Formula & Symmetry & Theory & Remark & Pugh's ductility index (B/G) & Longitudinal speed of sound [km s⁻¹] & Sound velocity vT (shear mode) [km s⁻¹] & Mean sound velocity vm [km s⁻¹] & θD [K] & Minimum lattice thermal conductivity [W/m·K] \\
\hline
Li5OsO6 & C2/m & r2SCAN & - & 1.37 & 5.98 & 3.64 & 4.02 & 585 & 1.8 \\
Ba3(PSe4)(PO4) & P-1 & r2SCAN & - & 2.43 & 3.41 & 1.76 & 1.97 & 206 & 0.48 \\
CrTeSe & P3m1 & r²SCAN+rVV10 & metallic, and in good metals electrons carry most of the heat & 2.39 & 3.14 & 1.63 & 1.82 & 190 & 0.44 \\
MgMo2O5 & Cmcm & r²SCAN+U & - & 2.81 & 7.10 & 3.49 & 3.92 & 502 & 1.4 \\
Ca2AgZn & P21/m & r2SCAN & metallic, and in good metals electrons carry most of the heat & 2.50 & 3.75 & 1.92 & 2.15 & 214 & 0.47 \\
Sr4CaMg3 & Pmmm & r2SCAN & metallic, and in good metals electrons carry most of the heat & 2.13 & 3.48 & 1.87 & 2.09 & 182 & 0.34 \\
ordered V2W0.5Mo0.5 & F-43m & r2SCAN & metallic, and in good metals electrons carry most of the heat & 2.60 & 6.15 & 3.10 & 3.48 & 429 & 1.2 \\
BaTiCuAs2 & I-4m2 & r2SCAN & metallic, and in good metals electrons carry most of the heat & 1.86 & 4.25 & 2.38 & 2.64 & 279 & 0.63 \\